Calculated properties

compound, symmetry, system, method, remark, CBM effective mass [m_0]
ScTeCl, Pmmn, -, DFT-LDA, -, 1.85
Li2AgF3, "P-3m1, No. 164", -, r2SCAN meta-GGA, -, 1.18
tin selenide, "P2_1/m, No. 11", -, r2SCAN+rVV10, -, 0.19
AgAlZrSe4, "I-4, No. 82", -, DFT (PBEsol), -, 0.73
GeBi2Te4, "R-3m, No. 166", "biaxial ε∥ = -1%, (10-10) plane", DFT-LDA, -, 0.13
Ga4In3N7, "R3m, No. 160", -, DFT (PBEsol), -, 0.23
CCl3F, Pnma, -, r2SCAN+D3(BJ)+SOC, doubtful, 3.90
Ga2Al2NP3, "Cm, No. 8", "biaxially strained by +2% in the (100) plane, cell otherwise fixed", DFT-LDA, -, 0.16